Calculated properties

o-SiP2 (space group No. 55); r2SCAN + SOC; relaxation-time-normalized electrical conductivity of the undoped crystal at 600 K 1.5e-05 ×10¹⁸ per Ω m s
SrPt4In6 (space group No. 121); DFT-r2SCAN; electric field gradient V_zz at Pt 11.1 ×10²¹ V/m²; EFG asymmetry (Pt) 0.95
Fe14CoAl (space group No. 65); r2SCAN + SOC; orbital moment μ_L of Al for spins parallel to the c axis -0.002 μB; orbital magnetic moment of aluminum with spins along the a axis -0.002 μB
ordered Ba0.8Sr0.2O (space group No. 87), vanadium dopant on a Sr site, defect formation energy minimized over growth conditions; r2SCAN with HSE06 band edges (remark: further charges may be stable); E_form at the VBM (q = +3) -5.85 eV; E_form at the VBM (q = +1) -1.26 eV
Sr2ScGaS5 (space group No. 36); DFT-r2SCAN; 1D u_rms(Sr) at 298 K 0.104 Å; 1D u_rms(Sc) at 298 K 0.090 Å; 1D u_rms(Ga) at 298 K 0.093 Å; 1D u_rms(S) at 298 K 0.094 Å
Mg2NF (space group I41/amd), F vacancy, in the growth that favours it most; r2SCAN with HSE06 band edges; E_form at the VBM (q = +1) -1.64 eV; E_form at the VBM (q = 0) 0.64 eV
Sr3EuCl8 (space group No. 139); r2SCAN + SOC; orbital moment μ_L of Eu for spins parallel to the c axis 0.005 μB; orbital magnetic moment of europium with spins along the a axis 0.005 μB
CrNb2Se4 (space group No. 12); r2SCAN + SOC; anisotropy constant K 0.16 MJ/m³
LaMnAlGe2 (space group No. 119); r2SCAN + SOC; anisotropy constant K -0.088 MJ/m³; E_MCA -0.054 meV per magnetic atom
Mg2MnPt9 (space group No. 123); r2SCAN + SOC; orbital moment μ_L of Mn for spins parallel to the c axis 0.023 μB; orbital magnetic moment of manganese with spins along the a axis 0.026 μB
K2NpI2Cl4 (space group No. 12); r2SCAN+rVV10; electron mass 23° off the ab-plane normal 13 m_e; effective mass of electrons along the crystallographic b axis 36 m_e
MnPtGa (space group No. 187); DFT-r2SCAN; electric field gradient V_zz at Mn -0.05 ×10²¹ V/m²; EFG asymmetry (Mn) 0.00; magnitude of the Mn quadrupole coupling constant 0.402 MHz; max. NQR freq. (Mn) 0.121 MHz; electric field gradient V_zz at Pt 8.20 ×10²¹ V/m²; EFG asymmetry (Pt) 0.00
ReRh2Pt2 (space group No. 139); DFT-r2SCAN; electric field gradient V_zz at Pt 2.43 ×10²¹ V/m²; EFG asymmetry (Pt) 0.00
NaHSeO4 (space group No. 14), 300 K; DFT-r2SCAN; percent of heat-carrying phonon scattering due to four-phonon processes 12; Wigner coherence term as a percentage of total κ_L 25
LiMgPtO4 (space group No. 74); DFT-r2SCAN; spin wave stiffness D 307 meV Å²; micromagnetic exchange constant 1.6 pJ/m
Na2AuSn3 (space group P63/mmc), 197Au Mössbauer spectrum; DFT-r2SCAN; ΔE_Q(Au) 3.72 mm/s; electric field gradient V_zz at Au 35.1 ×10²¹ V/m²; EFG asymmetry (Au) 0.00
Sc2MoO6 (space group No. 136), 300 K; DFT-r2SCAN; lattice thermal conductivity κ_L in the a direction 5.0 W/m·K; LTC along the b-axis 5.0 W/m·K; c-axis lattice thermal conductivity 5.3 W/m·K
Ti8C5 (space group R-3m); DFT-r2SCAN; plasma frequency ω_p 2.34 eV; square root of the mean-square Fermi velocity 2.20 ×10⁵ m/s; electrical resistivity times electron MFP 22.6 ×10⁻¹⁶ Ω m²; minimum plasma energy ħω_p 0.69 eV; maximum Drude plasma frequency 2.83 eV; ρλ product along the best axis 15.7 ×10⁻¹⁶ Ω m²
Rb2CuAuBr2Cl4 (space group No. 139); r2SCAN+rVV10 shifted to the HSE06 gap; direct optical absorption coefficient α at λ = 589 nm 36 per μm
HgSnGeO5 (space group No. 15); DFT-r2SCAN; electric field gradient V_zz at Hg 34.8 ×10²¹ V/m²; EFG asymmetry (Hg) 0.98; magnitude of the Hg quadrupole coupling constant 325 MHz; max. NQR freq. (Hg) 187 MHz
TbBr (space group R-3m); r2SCAN+rVV10 (remark: 4f levels left out); E above hull 14 meV atom⁻¹; total magnetic moment without the 4f contribution 0.00 μB per formula unit
Na3Pm2BiSe6 (space group No. 12); DFT-HSE06 (remark: 4f levels left out); computed band gap including spin-orbit coupling 2.62 eV; computed minimum vertical band gap in the presence of SOC 2.71 eV
orthorhombic epsilon-Ga2O3, holes; HSE06 + SOC (remark: The holes are so heavy that they may hop rather than move in bands, which the calculation assumes); (S²σ/τ)_max at T = 300 K 8.4 ×10¹⁰ W/(m K² s); (S²σ/τ)_max at T = 600 K 9.6 ×10¹⁰ W/(m K² s); (S²σ/τ)_max at T = 900 K 10 ×10¹⁰ W/(m K² s)
NbO(AsO4) (space group No. 85), Ti dopant on a Nb site (Ti_{Nb}); r2SCAN with HSE06 band edges (remark: further charges may be stable); charge-state transition level (0/-) referenced to the VBM 1.43 eV; charge-state transition level (0/-) under the CBM 3.41 eV